Compound & System & Method & Remark & ΔE(free molecule + empty glass → pre-reaction complex) [eV] \\
\hline
organosilicate glass (SiCOH) with CH3/Si = 2/3 (Si$_{27}$C$_{18}$O$_{45}$H$_{54}$ model) & reaction Si-O + H2 → Si-H + H-O of one molecule with one Si-O bond, at one 1.63 Å bond selected for a low product energy, attacked Si coordinated by 3 O and 1 C, leaving O by 2 Si, Si–O–Si angle 140° & r2SCAN+rVV10 & not checked against measurements; the glass is a bond-switching model & -0.09 \\
a-SiCN:H with 39 at.% H (modeled as Si$_{36}$N$_{22}$C$_{28}$H$_{54}$) & reaction Si-H + HCl → Si-Cl + H2 of one molecule with one Si-H bond, one site selected as typical, initial bond length 1.49 Å, attacked Si linked to 2 H and 2 C, leaving-group H to 1 Si & r2SCAN on r2SCAN+rVV10 geometries & not checked against measurements; the glass is a bond-switching model & -0.35 \\